First-principles data

We ran LAK on r²SCAN geometries on an O atom (neighbours Ga at 1.86 Å (which has 3 O), Zn at 1.95 Å (4 O), Zn at 2.09 Å (5 O), In at 2.27 Å (6 O); 3.51 Å from the defect) at an O vacancy holding one H (charge 0; as H on metal; the missing O was bonded to 1 In, 1 Ga and 1 Zn; nearest metals Ga at 2.0 Å, In at 2.0 Å, Zn at 2.1 Å, Zn at 2.8 Å and Ga at 3.0 Å) in non-crystalline InGaZnO4 formed by cooling at 3 kelvin per picosecond (remark: not checked against measurements; a learned potential made the glass; it may ionize in a larger cell; this form is never the stable one in HSE06) and found that its ¹⁷O isotropic hyperfine coupling constant is -44.8 MHz, its principal ¹⁷O hyperfine coupling constant of smallest magnitude is -37.3 MHz, its principal ¹⁷O hyperfine coupling constant of intermediate magnitude is -37.4 MHz and its largest-magnitude principal component of the oxygen-17 hyperfine interaction is -59.7 MHz.